Crystal & Space group & System & Theory & Remark & Result \\
\hline
(001)-oriented polar orthorhombic Hf$_{0.5}$Zr$_{0.5}$O$_{2}$ (space group Pca2_1) between short-circuited (110)-oriented molybdenum electrodes & - & 8 cation planes thick, ordered alloy, bcc Mo strained to fit the film, abrupt single-domain model, polarization counted from cubic fluorite, with Sr in place of all the outermost cations and 1 O removed for each outermost cation at its top interface, polarized away from the top interface & LDA on r2SCAN+rVV10 geometries & not checked against measurements & change in conduction band offset at the top electrode relative to the stoichiometric interface 0.61 eV \\
tetragonal P4mm PbTiO$_{3}$(001) ferroelectric capacitor with Cr(001) electrodes under short-circuit boundary conditions & - & 16 cation planes thick, ending in TiO2 below and PbO above, bcc Cr strained to fit the film, abrupt single-domain model, at the bottom electrode & PBEsol on r2SCAN+rVV10 geometries & the same calculation in r2SCAN+rVV10 missed its lab check; carriers spilled into the film in r2SCAN+rVV10, so barriers and fields reflect a pinned band edge, not the interface; sensitive to the k-mesh; includes any change in the interface's bonding & change in electron Schottky barrier height on polarization reversal (P away from minus toward the electrode) 0.44 eV \\
OH/H-terminated Ge(100)-(2×1) (one of each per dimer, all OH on the same side of the dimer row) & - & Hf atom (in C8H25HfN4; bonded to 4 N, and to 2 O of the surface) of reacted Hf(NMe2)4 (turned into C8H26HfN4O (with H2O from the slab, on Ge and O)), 0.78 nm⁻² coverage & PBEsol ΔSCF on r2SCAN+rVV10 geometries & its lab check passed, but had no case like this; its calibration, in a metal, may not carry over; other products may be lower; less sure for a transition metal in a compound & binding energy E$_{b}$ of the hafnium 4f7/2 level with respect to the vacuum level of the surface without adsorbates (calibrated to one measured line) 19.61 eV \\
NaCl-type MgO–CaO superlattice with (111) orientation & - & 3/1 cation-plane sequence, zero-stress R$\bar{3}$m structure, pseudocubic axis convention a ≤ b ≤ c & DFT-PBEsol & the same calculation in r2SCAN+rVV10 missed its lab check & frequency of the soft mode polarized along a 337 1/cm; soft-mode frequency along the b axis 337 1/cm; soft TO mode frequency for E ∥ c 337 1/cm; relative weight of the soft mode in the phonon part of the permittivity (E ∥ a) 0.23; relative weight of the soft mode in the phonon part of the permittivity (E ∥ b) 0.23; fractional soft-mode contribution to ε$_{ion}$ along c 0.23 \\
α-cristobalite SiO$_{2}$(101) slab terminated by 4.9 single Si–OH groups per nm² of surface & - & etch step (*O)3Zr(OH) + HCl(g) → (*O)3ZrCl + H2O(g) (HCl replacing OH; Zr in place of the reacting Si atom), 1.63 nm² slab model & HSE06-D3(BJ)//r2SCAN+rVV10 with a CCSD(T) cluster correction & not checked against measurements & adsorption energy ΔE$_{ads}$ of the unreacted species (more negative = more strongly bound) -0.53 eV \\
m-hafnia & - & $\mathrm{Y_{Hf}}$-$\mathrm{Zr_{Hf}}$ complex, charge 0, spin 1/2, about C1 symmetry, nucleus: O with 3 Hf at 2.04 to 2.16 Å, 2.74 Å from the atom with the most spin & DD-PBE0 on HSE06 geometries & - & a$_{iso}$(¹⁷O) -10.5 MHz; ¹⁷O anisotropic HFCC A$_{aniso}$ (A∥ = A$_{iso}$ + 2A_aniso) -11.6 MHz; C$_{Q}$(¹⁷O) -1.41 MHz; N↑ − N↓ in the atom's Voronoi cell 0.067 electrons \\
OSG (SiCOH) with one methyl group per Si atom (modeled as Si$_{22}$C$_{22}$O$_{33}$H$_{66}$) & - & one NO molecule, at rest in the lowest-energy site of one cell, centered 2.64 Å from the nearest atom of the pristine glass, shortest contact N–H 2.49 Å & r2SCAN+rVV10 & the glass is a bond-switching model; the search can miss sites where the gas takes an electron or reacts & highest harmonic normal-mode frequency of the gas species with the glass network fixed 1980 1/cm; 2nd highest harmonic eigenfrequency of the guest with the glass immobilised 130 1/cm; 3rd highest harmonic eigenfrequency of the guest with the glass immobilised 90 1/cm; harmonic vibrational frequency of the guest's 4th highest mode with the glass atoms frozen 70 1/cm; harmonic vibrational frequency of the guest's 5th highest mode with the glass atoms frozen 60 1/cm; harmonic vibrational frequency of the guest's 6th highest mode with the glass atoms frozen 40 1/cm \\
vapor-phase conversion of TiHCl$_{3}$ and SiH$_{4}$ into TiH$_{2}$Cl$_{2}$ and SiH$_{3}$Cl by exchange of ligands & - & - & PBE0-D3(BJ)//ωB97X-D3(BJ) & not checked against measurements & 298 K reaction enthalpy 112.0 kJ/mol \\
Si$_{40}$C$_{44}$H$_{60}$ model of a-SiC:H at 42 at% H & - & reaction Si-H + HBr → Si-Br + H2 of one molecule with one Si-H bond, minimum over the sampled bonds of this type & PBE0-D3(BJ) on r2SCAN+rVV10 geometries & barely checked against measurements; the glass is a bond-switching model; probably about 0.2 eV too low, to judge by coupled cluster on molecules & reaction barrier measured from the free molecule and the empty glass 0.40 eV \\
hydroxylated α-Al2O3(0001), with 15.3 bridging OH per nm² & - & band of the O-H stretch of hydrogen-bonded OH bonded to two Al (the higher in wavenumber of 2 such; one mode per cell) at the reacting site before the step O-SiMe3* + ZnEt2 → O-ZnEt* + SiMe3Et (earlier: SiMe3(NMe2) binds at O-H and loses NMe2 as HNMe2), 1.4 nm² cell & r2SCAN+rVV10 & - & d$_{avg}$ of the bonds involved in the stretching mode 0.956 Å; bond-parallel Cartesian force constant k$_{∥}$ between the two bonded atoms 50.2 eV/Å²; H···C hydrogen-bond length 2.00 Å \\
amorphous indium gallium zinc oxide with an atomic ratio of In:Ga:Zn = 3:1:1 & - & In atom (neighbours O at 2.14, 2.16, 2.20, 2.21, 2.26 and 2.27 Å; nearest metal In at 3.04 Å; 3.78 Å from the defect) at an O vacancy holding one H (charge 0; as H on metal; the missing O was bonded to 3 In; nearest metals In at 2.0 Å, In at 2.1 Å, In at 2.1 Å, Ga at 3.5 Å and In at 3.8 Å) & DFT (r2SCAN) & not checked against measurements; a learned potential made the glass; it may ionize in a larger cell; this method's Ga and In couplings were 30 to 70% too small in two measured radicals; the isotropic part lacks core polarization; this form is never the stable one in HSE06 & isotropic hyperfine parameter a for In-115 124 MHz; smallest-magnitude eigenvalue of the In-115 hyperfine matrix 123 MHz; intermediate-magnitude principal value of the ¹¹⁵In hyperfine tensor 123 MHz; principal value of A(¹¹⁵In) with the largest magnitude 128 MHz \\
NbC & Fm-3m & interstitial Cl, Cl takes a site of C and pushes that atom out, under 1 bar of Cl2, if no compound forms & RPBE on rescaled r2SCAN geometries & not checked against measurements; the defect's cell may have distorted, which slightly raises its energy; the small cell strains the interstitial, raising its energy & log10 of the equilibrium concentration of dissolved Cl in atoms per host atom at 100 °C -98.4; log10 of the equilibrium concentration of dissolved Cl in atoms per host atom at 400 °C -56.1; log10 of the equilibrium concentration of dissolved Cl in atoms per host atom at 800 °C -36.4 \\
a-SrTiO$_{3}$ & - & reaction Sr-O + NH3 → Sr-NH2 + H-O of one molecule with one Sr-O bond, at one 2.79 Å bond picked as typical, with the attacked Sr bonded to 8 O, and the leaving O to 3 Ti and 2 Sr at angles of 75°, 83°, 88° and 161° to the bond & transition-state theory on r2SCAN+rVV10 & not checked against measurements; a learned potential made the glass; other bonds change too; the attacked bond doesn't fully break; no tunnelling or back reaction & log10 prefactor (s⁻¹, incl. ZPE term, 25 °C) 15.8; log10 prefactor (s⁻¹, incl. ZPE term, 400 °C) 14.4; log10 prefactor (s⁻¹, incl. ZPE term, 900 °C) 14.1 \\
amorphous In-Ga-O with In:Ga = 1:5 & - & H atom (of a hydroxyl; nearest O at 0.991 and 1.78 Å; its O has Ga at 2.00 Å (which has 5 O), In at 2.22 Å (6 O), In at 2.32 Å (5 O)) at interstitial H (charge +1; as a hydroxyl; nearest metals Ga at 2.5 Å, Ga at 2.6 Å, In at 2.8 Å, Ga at 2.8 Å and In at 2.9 Å) & LAK on r2SCAN geometries & such values missed their lab check, which had only other elements; a learned potential made the glass & C_Q(²H) 0.217 MHz; EFG asymmetry parameter η 0.05 \\
vapor-phase conversion of MoO$_{2}$Cl$_{2}$ and GeH$_{4}$ into MoH(O)$_{2}$Cl and GeH$_{3}$Cl by exchange of ligands & - & - & transition-state theory with Eckart tunneling on PW6B95-D3(BJ)//ωB97X-D3(BJ) & not checked against measurements & log10 k$_{HPL}$ at 100 °C (k in cm³/molecule/s) -29.9; log10 k$_{HPL}$ at 200 °C (k in cm³/molecule/s) -26.4; log10 k$_{HPL}$ at 300 °C (k in cm³/molecule/s) -24.1; log10 k$_{HPL}$ at 400 °C (k in cm³/molecule/s) -22.4 \\
silicon-I & - & $\mathrm{Pt_{Si}}$-$\mathrm{Sn_{Si}}$ complex, charge -1, spin 1/2, about C1 symmetry, nucleus: Si with 4 Si at 2.31 to 2.36 Å, 3.88 Å from the atom with the most spin & PBEsol on HSE06 geometries & not a gapped ground state in this method; sensitive to the k-mesh & N↑ − N↓ in the atom's Voronoi cell 0.010 electrons \\
isolated Al adatom at the A step of stepped Os(0001) (square microfacet) & - & - & DFT-PBEsol & - & energy at the lower step edge relative to the terrace -1.419 eV \\
otherwise bare GaSb(110) & - & reaction C2H5* + H* → C2H6(g) (recombinative desorption) at two top atoms that face each other across a trough (Ga-C2H5 and Sb-H), lateral cell area of 1.58 nm² & r2SCAN+rVV10 & - & R(C-H) in the transition-state geometry, new bond 1.58 Å; TS bond length of the Ga–C bond that is cleaved 2.19 Å; TS bond length of the Sb–H bond that is cleaved 1.95 Å; ν$_{i}$(TS), lower bound 1135 1/cm \\
pristine tantalum (110) substrate & - & surface Ta atom (bonded to 10 Ta, and to 2 F and S of the adsorbate; 0.1 Å above the adsorbate-free surface's top heavy atom) beside reacted SF6 (split into FS (on Ta) and 5 × F (on Ta)), 0.81 nm⁻² coverage & RPBE ΔSCF on r2SCAN+rVV10 geometries & its lab check passed, but had no case like this; other products may be lower & Ta 4f7/2 core-level binding energy (CLBE, Fermi-level reference, aligned to one measured peak) 22.69 eV; Ta 4f7/2 CLS relative to the substrate component 1.12 eV \\
Al_Ta substitutional defect at the (11$\bar{2}$1) twin boundary in WC-type TaN & - & 1 solute atom per 0.66 nm² & RPBE & not checked against measurements & solute binding energy at the most stable site relative to a substitutional site in bulk TaN, negative if bound -1.31 eV \\
two α-In$_{2}$Se$_{3}$-type Al$_{2}$Te$_{3}$ layers, the upper one fourfold side down and the lower one fourfold side up, sliding from AcBbA BcCaB to AcBbA CaAbC stacking & - & stacking listed bottom to top, anions in uppercase & optB86b-vdW & not checked against measurements; sensitive to the choice of valence shells; a change to the β form may be easier than sliding & E$_{barrier}$ for interlayer sliding 19.49 meV per unit cell; sliding barrier per area ΔE/A 1.346 meV/Å^2 \\
outward diffusion of O at the Si-terminated PtSi(011) surface & - & axes b < a < c, 1.3 O atoms/nm², from its most stable site 2.37 to 4.73 Å deep to that up to 2.37 Å deep & BEEF-vdW + harmonic transition-state theory on rescaled rev-vdW-DF2 geometries and vibrations & not checked against measurements & rate constant at 200 °C expressed as log₁₀(k/s⁻¹) 4.8; rate constant at 300 °C expressed as log₁₀(k/s⁻¹) 6.2; rate constant at 400 °C expressed as log₁₀(k/s⁻¹) 7.2 \\
beta-silicon carbide & - & $\mathrm{Ir_{Si}}$, 3C polytype, charge 0, spin 1/2, about Cs symmetry, nucleus: Ir with 4 C at 1.99 to 2.00 Å, part of the defect and with the most spin & hybrid DFT (HSE06) & transition-metal guests' couplings missed their lab check; probably depends on the cell's size; much of the isotropic part may be the PAW potential's error; the PAW potential made test molecules' isotropic parts too large; the orbital term is left out, and may be large; the isotropic part lacks core polarization; in a test radical the isotropic part was over 25% off the all-electron value & isotropic ¹⁹³Ir hyperfine coupling a -20.3 MHz \\
pristine copper (100) substrate & - & Mg atom (in C5H5Mg; bonded to 5 C, and to 4 Cu of the surface) of reacted MgCp2 (split into C5H5Mg (on Cu) and C5H5 (on Cu)), 0.99 nm⁻² coverage & r2SCAN ΔSCF on r2SCAN+rVV10 geometries & its lab check passed, but had no case like this; its calibration, in a metal, may not carry over; other products may be lower & Mg 2p3/2 core-level binding energy (CLBE, Fermi-level reference, aligned to one measured peak) 49.86 eV \\
amorphous indium gallium zinc oxide with an atomic ratio of In:Ga:Zn = 1:4:1 & - & O atom (bonded to 2 In, 1 Ga and 1 Zn; 3.78 Å from the defect) at an O vacancy holding one H (charge +1; as H on metal; the missing O was bonded to 2 Ga; nearest metals Ga at 1.8 Å, Ga at 2.4 Å, Zn at 2.7 Å, Ga at 2.9 Å and Zn at 3.0 Å) & HSE06 on r2SCAN geometries & such values missed their lab check; a learned potential made the glass & ¹⁷O quadrupolar coupling constant C_Q -2.45 MHz \\
an O vacancy near the interface of SiO2 on Si(001) & - & 0.1 Å into the Si from interface 1, total charge 0, reaction: Si-Si + HCl → Si-Cl + H-Si & DFT (r2SCAN) & one path at one site in one model; not checked against measurements & E$_{TS}$ − E$_{IS}$ 1.08 eV; E$_{a}$,rev 0.78 eV; energy of the final state relative to the initial state 0.30 eV \\
one adsorbed Mg atom on an Pt(100) substrate & - & - & r2SCAN+rVV10 & - & distance to the closest Pt atom at the transition state for the easiest surface hop 2.47 Å; vertical distance above the clean surface's outermost atom at the saddle of the minimum-barrier hop 2.01 Å; Bader charge at the saddle point of the lowest-barrier hop 1.41 e; size of the adatom's Hirshfeld spin moment at the activated state of the easiest hop 0.00 μ_B \\
elementary step CHC(CF$_{3}$)O* + * → CC(CF$_{3}$)O* + H* on Ir(100) & - & - & rev-vdW-DF2 & this method missed its lab check & forward activation barrier from the adsorbed reactant 0.95 eV \\
amorphous Ga-Zn-O with Ga:Zn = 2:1 & - & O atom (neighbours Ga at 1.83 Å (which has 4 O), Ga at 1.87 Å (4 O), Zn at 1.94 Å (3 O); 2.61 Å from the defect) at interstitial H (charge -1; as H on metal; nearest metals Zn at 1.6 Å, Zn at 1.7 Å, Zn at 2.8 Å, Ga at 3.0 Å and Zn at 3.1 Å) & HSE06 on r2SCAN geometries & such values missed their lab check; a learned potential made the glass; usually not the lowest form at this charge & ¹⁷O quadrupolar coupling constant C_Q 5.37 MHz; EFG asymmetry parameter η 0.21 \\
Si on Hf's site near the interface of HfO2/SiO2 on Si(001) & - & 0.1 Å into the amorphous SiO2 from interface 3, the second interface of SiO2 with HfO2, at a site bonded to 7 O, Fermi level at the VBM of Si, against Si and hcp Hf & DFT (r2SCAN) & one site in one model; includes a wider rearrangement of the stack; not checked against measurements & ΔE$_{f}$, charge state 0 3.23 eV \\
As2Se3 & C2/m & Au on As's site, on the 4i site with 3 Se neighbours at a mean 2.47 Å & hybrid DFT (HSE06) & a lower state may be missing; spin-orbit coupling matters here, and is left out; less sure for a partly filled d or f shell; a charge may not be stable; this method missed its lab check & (2+/+) defect level below the bottom of the conduction band 0.86 eV; (+/0) defect level below the bottom of the conduction band 0.71 eV \\
interstitial H in amorphous In-Al-Zn oxide (In:Al:Zn = 3:1:2) & - & charge -1, with H bonded to In at 1.75 Å, Zn at 2.07 Å, and 2.39 Å from the nearest O & DFT (r2SCAN) & a learned potential made the glass; this method's wavenumbers just missed their lab check & frequency of the highest harmonic H mode 1711 1/cm; Bader net charge on hydrogen -0.36 e \\